First-principles data

| crystal | system | method | d_C-As (new bond, final state) [Å] | d_Cl-Ga (new bond, final state) [Å] |
|---|---|---|---|---|
| GaAs(110) surface without adsorbates | reaction CCl4(g) → CCl3* + Cl* (dissociative adsorption; CCl3 goes to the As atom and Cl to the Ga atom) at two top atoms that face each other across a trough (bare Ga and bare As), 1.35 nm² supercell | r²SCAN+rVV10 | 2.04 | 2.21 |